Simulation summary

Zr3Fe2Cu in Cmmm, biaxially strained by +2% in the (001) plane, cell otherwise fixed by r²SCAN -> electronic DOS in a window of about ±0.2 eV centered on the Fermi energy 0.605 states/eV per atom, strain energy Es 13.71 meV atom⁻¹, average in-plane stress (σxx + σyy)/2 (tensile > 0) 6.576 GPa
IrCu6 in R-3m, uniaxial strain ε = +1% along [0001] by mBEEF -> electronic DOS in a window of about ±0.2 eV centered on the Fermi energy 0.393 states/eV per atom
MnPd5P in P4/mmm by WC -> electronic DOS in a window of about ±0.2 eV centered on the Fermi energy 0.290 states/eV per atom, spin polarisation near the Fermi level 48.76 %, largest on-site spin moment 3.825 Bohr magnetons
ZrAu3 in Pmmn by rev-vdW-DF2 -> electronic DOS in a window of about ±0.2 eV centered on the Fermi energy 0.511 states/eV per atom